| Compound | System | Theory | Remark | Result |
|---|---|---|---|---|
| BHCl adsorbed on the Mo(321) surface | - | r²SCAN+rVV10//rev-vdW-DF2 | the same calculation in rev-vdW-DF2 missed its lab check; some starts fell apart, so it may be short-lived | formation energy (against BH3(g), HCl(g) and H2(g)) -3.35 eV |
| H interstitial in amorphous In-Ga-Zn-O (In:Ga:Zn = 1:3:2) | mean over sites, EF = Ec, versus ½H2 | HISS | a learned potential made the glass; not checked against measurements | formation energy (charge +1) 0.05 eV; formation energy (charge -1, counting only the hydride at -1) 0.56 eV |
| substitutional Cl at the O site in a-InGaZnO with In:Ga:Zn = 2:2:1 | O site with d(O–Ga) = 1.86 Å and d(O–In) = 2.09, 2.23 Å in the defect-free cell, εF at CBM, μ = ½E(Cl2) and ½E(O2) | hybrid DFT (HSE06) | a learned potential made the glass; not checked against measurements; one site in one model; the ion has left its site, so it's more like an interstitial near a neutral vacancy | formation energy (charge -1) 2.09 eV |
| CH3CCHC(CH2)O adsorbate on the Ni/Si-terminated NiSi(111) facet | - | optB88-vdW//rev-vdW-DF2 | the same calculation in rev-vdW-DF2 missed its lab check | formation energy (against CH4(g), H2O(g) and H2(g)) 3.96 eV |
| CH3C(C)CH2 adsorbed on the Rh(111) surface | - | r²SCAN+rVV10//rev-vdW-DF2 | the same calculation in rev-vdW-DF2 missed its lab check; the slab's lower magnetic state isn't used | formation energy (against CH4(g) and H2(g)) 3.20 eV |
| Cl interstitial defect in amorphous InGaZnO4, cooling rate = 3 K/ps | at a site where it relaxes in charge state -1 to a chloride ion with one Cl–Ga bond of 2.56 Å and two Cl–Zn bonds of 2.78 and 2.79 Å, Fermi level at the CBM, relative to ½Cl2 | DD-PBE0 | a learned potential made the glass; not checked against measurements; one site in one model | formation energy (charge -1) -1.07 eV |
| interstitial H in amorphous In-Ga-Zn oxide (In:Ga:Zn = 4:1:1) | mean over sites, Fermi level at the conduction band minimum, against ½H2 | DFT (r2SCAN) | a learned potential made the glass; not checked against measurements; some of its traps are shallow in r2SCAN, and may ionise in a larger cell | formation energy (charge -1) 0.97 eV |
| Ti(CH3)2Cp adsorbed on Si-terminated C54-TiSi2(111) | - | rev-vdW-DF2 | this method missed its lab check; some starts fell apart, so it may be short-lived | formation energy (against Ti(s), CH4(g) and H2(g)) 5.41 eV |
| Ir(CH2CHCH2)2(CH2CCH2) adsorbed on Ir(211) | - | RPBE//rev-vdW-DF2 | the same calculation in rev-vdW-DF2 missed its lab check | formation energy (against Ir(s), CH4(g) and H2(g)) 8.73 eV |
| Ti(N(CH3)2)2(CH3)Cl adsorbed on Al-terminated Al3Ti(110) | - | optB88-vdW//rev-vdW-DF2 | the same calculation in rev-vdW-DF2 missed its lab check | formation energy (against Ti(s), CH4(g), NH3(g), HCl(g) and H2(g)) -0.27 eV |
| Mo(CO)2 adsorbate on a Mo/Si-terminated (110) slab of tetragonal MoSi2 | - | RPBE//rev-vdW-DF2 | the same calculation in rev-vdW-DF2 missed its lab check | formation energy (against Mo(s), CH4(g), H2O(g) and H2(g)) 3.76 eV |
| Al(CH3)Cl adsorbed on the Ru(0001) surface | - | rev-vdW-DF2 | this method missed its lab check; some starts fell apart, so it may be short-lived | formation energy (against Al(s), CH4(g), HCl(g) and H2(g)) -2.35 eV |
| cyclo[CH2CHCHCHCH2CHCHCH] adsorbed on Al-terminated θ-CuAl2(001) | - | rev-vdW-DF2 | this method missed its lab check | formation energy (against CH4(g) and H2(g)) 7.50 eV |
| Mo(OH)Cl2 adsorbed on Mo/N-terminated β-Mo2N(001) | - | rev-vdW-DF2 | this method missed its lab check; some starts fell apart, so it may be short-lived | formation energy (against Mo(s), HCl(g), H2O(g) and H2(g)) -3.86 eV |
| fluorine interstitial (F_i) in amorphous In-Ga oxide with In:Ga = 2:1 | mean over sites, EF = Ec, versus ½F2 | DFT (r2SCAN) | a learned potential made the glass; not checked against measurements | formation energy (charge -1) -2.82 eV |
| Cl on O's site in amorphous Ga-Zn oxide (Ga:Zn = 1:1) | at an O site originally bonded to Ga at 1.83 Å, Ga at 1.84 Å, Zn at 1.98 Å, Fermi level at the conduction band minimum, against ½Cl2 and ½O2 | hybrid DFT (HSE06) | a learned potential made the glass; not checked against measurements; one site in one model | formation energy (charge +1) 3.02 eV |